intermetallic Y2Au2In [P4/mbm, No. 127] was studied in DFT (r2SCAN), where its K0 equals 89 GPa.
Within DFT (r2SCAN), β-Ti4Bi2O11 is found to have a net magnetic moment μ of 0.0 μB per atom.
Within DFT (r2SCAN), a (100)-oriented surface of calcium chromium nitride (Ca3CrN3) [Cmcm, No. 63] is found to have a surface energy per unit area of 1.2 J m⁻².
Cs12LiAg5BiTa5Te20Se4 [F222] was studied in r2SCAN+rVV10, where its shear modulus μ equals 5 GPa and its modulus of elasticity equals 14 GPa.
Within DFT (r2SCAN), ordered Mg0.5Zn0.5O [R-3m, No. 166] is found to have a shear modulus μ of 92 GPa and a modulus of elasticity of 236 GPa.
A (001)-oriented surface of intermetallic Ni2Pt3Au2 [I4/mmm, No. 139] was studied in DFT (r2SCAN), where its surface energy per unit area equals 1.0 J m⁻².
Within DFT (r2SCAN), LiZr3Ga2N [Fd-3m] is found to have a K0 of 121 GPa.
Within r2SCAN+rVV10, Nb4Mo10P7S14 [P321] is found to have an enthalpy of formation of -0.9 eV per atom.
Within hybrid DFT (HSE06), CuAgBaSiS4 [I-4, No. 82] is found to have a volume of 22 Å³ per atom.
Within DFT (r2SCAN), tantalum molybdenum nitride (Ta2MoN3) [P-62m, No. 189] is found to have an enthalpy of formation of -1.0 eV per atom.
Within DFT (r2SCAN), a (0001)-oriented surface of Ba9Ge3N10 [P6_3/m, No. 176] is found to have a surface energy per unit area of 0.4 J m⁻².
AgSr2AsI2 [P6_3/mmc, No. 194] was studied in r2SCANh, where its calculated direct gap Eg^dir equals 1.37 eV, its calculated Eg (with SOC) equals 1.31 eV, its density equals 4.77 g/cm³ and its energy relative to competing phases equals 15 meV/atom.
Within r2SCAN+rVV10, a (100)-oriented surface of Ag2RaGeS4 [Ama2, No. 40] is found to have a surface energy per unit area of 0.6 J m⁻².
Within r2SCANh, strontium palladium tin oxide (Sr7PdSn8O24) [P4mm, No. 99] is found to have a volume of 13 Å³ per atom.
Within hybrid DFT (HSE06), GdSi23O47F [P1] is found to have a calculated bandgap energy of 6.8 eV.
The (100) surface of Sn2O [Ibam] was studied in DFT (r2SCAN), where its electron work function equals 4.2 eV.
Within DFT (r2SCAN), a (11-20)-oriented surface of strontium niobium oxide (Sr7Nb2O12) [R-3, No. 148] is found to have an ionization potential of 3.6 eV.
Within DFT (r2SCAN), Bf-TiB is found to have an average surface energy of the equilibrium crystal shape of 2.65 J m⁻², a percentage area of the main crystallographic form in the equilibrium habit of 49 %, a flatness of the Wulff polyhedron of 1.3, an elongation of the Wulff shape of 1.03, a sphericity of the Wulff shape of 0.89 and an energy of formation for a particle 5 nanometres in size of -0.652 eV per atom.
Within DFT (r2SCAN), LiAg2Mg4In2AlS10 [C2] is found to have a volume of 23 Å³ per atom.
Within DFT (r2SCAN), Ag2RaGeSe4 [I-42m, No. 121] is found to have a calculated bandgap energy of 0.5 eV.
Within the study of a defect in DD-RSH-CAM (on r2SCAN's structures), H_i in SrNaBO3 [P2_1/c, No. 14] is found to have a DD-RSH-CAM donor level of Hi below the conduction band minimum of 2.95 eV, a DD-RSH-CAM acceptor transition level of the defect relative to the valence band maximum of 5.04 eV and a deepest defect level from the nearest band edge (DD-RSH-CAM) of 2.95 eV.
Within DFT (r2SCAN), a (11-20)-oriented surface of intermetallic Nb15VMn15Be [R3m, No. 160] (NSP calculation) is found to have a surface energy per unit area of 2.9 J m⁻².
SnCu2BaSeS3 [Ama2, No. 40] was studied in DFT (r2SCAN), where its volume equals 24 Å³ per atom.
Within hybrid DFT (HSE06), π-LuBO3 is found to have a calculated direct gap Eg^dir of 7.46 eV, a density of 7.41 g/cm³ and an energy relative to competing phases of -56 meV/atom. Experiment gives LuBO3 (phase not stated) a density of 6.9 g/cm³.
Within DFT (r2SCAN), Al2GaGeSiAs3 [R3m, No. 160] is found to have a density of 4.14 g/cm³, an energy relative to competing phases of 39 meV/atom and an atomisation energy per atom of 3.78 eV per atom.
double perovskite TiNiLa2O6 was studied in DFT (r2SCAN), where its K0 equals 169 GPa.
hafnium telluride (HfTe2) [P6_3mc, No. 186] was studied in r2SCAN+D4, where its volume equals 32 Å³ per atom.
erbium zinc silicide (Er2ZnSi3) [Fmmm, No. 69] was studied in DFT (r2SCAN), where its shear modulus μ equals 68 GPa and its modulus of elasticity equals 168 GPa.
Within r2SCAN+U, lanthanum chromium oxide (La2CrO6) [C2/c, No. 15] is found to have a net magnetic moment μ of 0.0 μB per atom.
Within DFT (r2SCAN), Sc5AgHg2 [I4/mcm] (remark: the magnetic order is undecided) is found to have a maximum atomic magnetic moment μ_max of 0.28 Bohr magnetons, a Js of 0.16 T, an absolute value of the spin polarization at EF of 0.00 % and a magnetic energy difference ΔE = E_other − EFM (lowest-energy other order) of 3 meV per magnetic atom.
cesium gallium aluminum arsenide (Cs3Ga9Al4As10) [Pm-3, No. 200] was studied in r2SCAN+rVV10, where its volume equals 24 Å³ per atom.
intermetallic Co4Ru2OsGa5 [P4/mmm, No. 123] was studied in DFT (r2SCAN), where its shear modulus μ equals 109 GPa and its modulus of elasticity equals 280 GPa.